First-principles data

[r²SCAN] Al₂IrO₆ (P4₂/mnm): net magnetization = 0.00 Bohr magnetons per atom
[r²SCAN] Ba2CuScO4 (P4/mmm): net magnetization = 0.00 Bohr magnetons per atom
[r²SCAN] Ba2O(OH)2 (R-3m): net magnetization = 0.00 Bohr magnetons per atom
[r²SCAN+rVV10] Al₂SnTe (I4̄2d): net magnetization = 0.00 Bohr magnetons per atom
[r²SCAN] YIr3B2 (P6/mmm): net magnetization = 0.00 Bohr magnetons per atom
[HSE06] Zn5Se4S (R3m): net magnetization = 0.00 Bohr magnetons per atom
[r²SCAN] BaNiSn3 (I4mm): net magnetization = 0.00 Bohr magnetons per atom
[r²SCAN+rVV10] Rb2HgSnS4 (C2): net magnetization = 0.00 Bohr magnetons per atom